DFT results

Calculations on ZrO2 in the antipolar Pbca structure, dual-substituted on the cation sublattice with 6.25% Y and 6.25% Ta (0% biaxial strain relative to the polar phase's (001) plane, lowest-energy orientation for this phase, one Zr28Y2Ta2O64 SQS cell) with DFT (PBEsol) (remark: not checked against measurements) yield a shortest axis of the pseudocubic unit cell of 5.033 Å, an intermediate pseudocubic lattice constant of 5.059 Å and a longest pseudocubic axis of 5.260 Å.

With r2SCAN+rVV10, we obtain for the polar Pca2₁ phase of ZrO2 with 6.25 cat.% Ge (+3% biaxial strain relative to the polar phase's (001) plane, lowest-energy orientation for this phase, one Zr30Ge2O64 SQS cell) (remark: not checked against measurements) a shortest axis of the pseudocubic unit cell of 4.957 Å, an intermediate pseudocubic lattice constant of 5.193 Å and a longest pseudocubic axis of 5.455 Å.

With r2SCAN+rVV10, we obtain for monoclinic Hf0.5Zr0.5O2 of space group P21/c doped with Gd (12.5% of cation sites) and Ce (6.25% of cation sites), compensated by vacancies on 3.12% of O sites (σ = 0, single SQS configuration, Hf13Zr13Gd4Ce2O62) (remark: not checked against measurements) a shortest axis of the pseudocubic unit cell of 5.198 Å, an intermediate pseudocubic lattice constant of 5.241 Å and a longest pseudocubic axis of 5.355 Å.

Calculations on polar o-ZrO2 with 3.12% of the cations replaced by Mg and 1.56% of the O sites left vacant as compensation (-2% biaxial strain relative to the polar phase's (111) plane, lowest-energy orientation for this phase, one Zr31MgO63 SQS cell) with DFT-LDA (remark: not checked against measurements) yield a shortest axis of the pseudocubic unit cell of 4.988 Å, an intermediate pseudocubic lattice constant of 5.009 Å and a longest pseudocubic axis of 5.161 Å.

With DFT (PBEsol), we obtain for P21/c Hf0.5Zr0.5O2 with 3.12% of the cations replaced by C (σ = 0, single SQS configuration, Zr16Hf15CO64) (remark: not checked against measurements) a shortest axis of the pseudocubic unit cell of 5.131 Å, an intermediate pseudocubic lattice constant of 5.176 Å and a longest pseudocubic axis of 5.298 Å.

Calculations on Ba-doped monoclinic ZrO2 (P21/c) with Ba on 6.25% of cation sites and charge-compensating vacancies on 3.12% of O sites (0% biaxial strain relative to the polar phase's (111) plane, lowest-energy orientation for this phase, one Zr30Ba2O62 SQS cell) with r2SCAN meta-GGA (remark: not checked against measurements; the monoclinic phase is strongly distorted) yield a shortest axis of the pseudocubic unit cell of 4.968 Å, an intermediate pseudocubic lattice constant of 5.155 Å and a longest pseudocubic axis of 5.333 Å.

With DFT-LDA, we obtain for tetragonal (P42/nmc) HfO2 with Ba on 6.25% of the cation sites and compensating vacancies on 3.12% of the O sites (stress-free, one quasi-random Hf30Ba2O62 cell) (remark: not checked against measurements; the tetragonal cell is distorted, and is tetragonal only on average) a shortest axis of the pseudocubic unit cell of 5.052 Å, an intermediate pseudocubic lattice constant of 5.076 Å and a longest pseudocubic axis of 5.130 Å.

Calculations on Hf0.5Zr0.5O2 in the antipolar Pbca structure, dual-substituted on the cation sublattice with 12.5% La and 12.5% Ta (σ = 0, single SQS configuration, Hf12Zr12La4Ta4O64) with r2SCAN meta-GGA (remark: not checked against measurements) yield a shortest axis of the pseudocubic unit cell of 5.095 Å, an intermediate pseudocubic lattice constant of 5.150 Å and a longest pseudocubic axis of 5.288 Å.

Calculations on the tetragonal polymorph of ZrO2 (P42/nmc) with cerium replacing 12.5% of the host cations (-2% biaxial strain relative to the polar phase's (001) plane, lowest-energy orientation for this phase, one Zr28Ce4O64 SQS cell) with r2SCAN meta-GGA (remark: not checked against measurements) yield a shortest axis of the pseudocubic unit cell of 5.021 Å, an intermediate pseudocubic lattice constant of 5.217 Å and a longest pseudocubic axis of 5.277 Å.

With r2SCAN meta-GGA, we obtain for Dy-doped monoclinic ZrO2 (P21/c) with Dy on 12.5% of cation sites and charge-compensating vacancies on 3.12% of O sites (σ = 0, single SQS configuration, Zr28Dy4O62) (remark: not checked against measurements) a shortest axis of the pseudocubic unit cell of 5.199 Å, an intermediate pseudocubic lattice constant of 5.246 Å and a longest pseudocubic axis of 5.356 Å.

Calculations on Zn-doped, O-deficient tetragonal ZrO2 (P42/nmc) with Zn on 3.12% of cation sites and compensating vacancies on 1.56% of O sites (-2% biaxial strain relative to the polar phase's (001) plane, lowest-energy orientation for this phase, one Zr31ZnO63 SQS cell) with r2SCAN meta-GGA (remark: not checked against measurements) yield a shortest axis of the pseudocubic unit cell of 4.968 Å, an intermediate pseudocubic lattice constant of 5.174 Å and a longest pseudocubic axis of 5.238 Å.

Calculations on La-doped monoclinic ZrO2 (P21/c) with La on 18.8% of cation sites and charge-compensating vacancies on 4.69% of O sites (σ = 0, single SQS configuration, Zr26La6O61) with HSE06 hybrid DFT (remark: not checked against measurements) yield a shortest axis of the pseudocubic unit cell of 5.257 Å, an intermediate pseudocubic lattice constant of 5.292 Å and a longest pseudocubic axis of 5.387 Å.